Calculated properties

Formula & Space group & System & Theory & Remark & Result \\
\hline
Sr$_3$ZnPtO$_6$ & R$\bar{3}$c, no. 167 & Li dopant on a Sr site ($\mathrm{Li_{Sr}}$), in the growth that favours it most & r²SCAN with HSE06 band edges & further charges may be stable & defect formation enthalpy with the Fermi energy at midgap 0.27 eV \\
(100) Y$_7$Pd$_2$Se$_2$ surface & Imm2, no. 44 & top layer Y$_7$Pd$_2$Se$_2$, then Y$_7$Pd$_2$Se$_2$ & DFT (r2SCAN) & - & E$_{vac}$ − E$_F$ 3.0 eV \\